First-principles data

At the GGA-PBEsol level, ZnHgAs2P2 in No. 5 (50% unlike-species pairs, C2 ordering) shows a ΔEf of 0.0 eV/atom.